DFT results

At the GGA-PBEsol level, ordered ZnSe0.5Te0.5 [R3m, No. 160] (remark: without LO-TO splitting) shows an ω_max(Γ) of 212 cm⁻¹. According to PBE+D3(BJ), HfPtS4 [P2/m] (+2.4% biaxial strain in the (100) plane, other dimensions held) (remark: without LO-TO splitting) has an ω_max(Γ) of 334 cm⁻¹. At the PET-MAD-S 1.6 (machine-learned potential) level, VHfSi2 [Pmmm] (remark: without LO-TO splitting) shows an ω_max(Γ) of 396 cm⁻¹. At the PET-MAD-S 1.6 (machine-learned potential) level, YLa [P-6m2, No. 187] (remark: without LO-TO splitting) shows an ω_max(Γ) of 100 cm⁻¹. According to GGA-PBE, GaTlPAs [Pmm2, No. 25] (remark: without LO-TO splitting) has an ω_max(Γ) of 303 cm⁻¹. According to PET-OMAD-S (machine-learned potential), WTi2CN2 [P3m1, No. 156] (remark: without LO-TO splitting) has an ω_max(Γ) of 683 cm⁻¹. According to MACE-MPA-0 (machine-learned potential), ordered CdSe0.5Te0.5 [P3m1, No. 156] (remark: without LO-TO splitting) has an ω_max(Γ) of 153 cm⁻¹. At the PBE+D3 level, LiCaGaAs2 [P3m1] (remark: without LO-TO splitting) shows an ω_max(Γ) of 372 cm⁻¹. According to PET-OMat-S (machine-learned potential), WSiC2 [P3m1, No. 156] (remark: without LO-TO splitting) has an ω_max(Γ) of 786 cm⁻¹. At the MACE-MPA-0 (machine-learned potential) level, ordered Ga1.5Al0.5NP [Cmm2, No. 35] (+3.6% biaxial strain in the (001) plane) (remark: without LO-TO splitting) shows an ω_max(Γ) of 431 cm⁻¹. According to PET-OMat-S (machine-learned potential), Ta2O5 [Pmmn, No. 59] (remark: without LO-TO splitting) has an ω_max(Γ) of 976 cm⁻¹. At the PET-MAD-S 1.6 (machine-learned potential) level, HfBaSb2S2 [P4mm, No. 99] (remark: without LO-TO splitting) shows an ω_max(Γ) of 291 cm⁻¹. According to GFN1-xTB (tight binding), ordered Si0.5Ge0.25Sn0.25 [Pmm2, No. 25] (+2% biaxial strain in the (001) plane) (remark: without LO-TO splitting) has an ω_max(Γ) of 441 cm⁻¹. According to PET-OMat-S (machine-learned potential), Fe2BaTe3 [Cmcm, No. 63] (remark: without LO-TO splitting) has an ω_max(Γ) of 237 cm⁻¹. According to GFN1-xTB (tight binding), tetragonal PtS (+2% biaxial strain in the (001) plane, other dimensions held) (remark: doubtful: it relaxed to a cell whose proportions differ from the given one's by over 8%; without LO-TO splitting) has an ω_max(Γ) of 353 cm⁻¹. According to GGA-PBE, KInS2 [R-3m] (on the lattice of KLuS2) (remark: without LO-TO splitting) has an ω_max(Γ) of 264 cm⁻¹.